Calculated properties

PET-OMat-S (machine-learned potential) run on Cd5STe4 (11-20) surface (R3m, rhombohedral), 9.0 Å thick finished: surface energy = 0.2 J/m2
GGA-PBEsol run on CoCu2, thin film exposing the (001) face, thickness ≈ 11 Å, Ru substituted for the outermost Cu finished: density of states within about 0.2 eV of the Fermi level = 1.044 states/eV per atom, spin polarisation near the Fermi level = -14.75 %, largest spin moment on one atom = 0.165 μB
r²SCAN run on Cu3Al2 (001) surface (C2/m, monoclinic), 5.2 Å thick finished: work function = 4.6 eV
HSE06@PBE run on Na2LiN3O6 (010) surface (Imm2, orthorhombic), 5.1 Å thick finished: theoretical smallest direct gap = 4.566 eV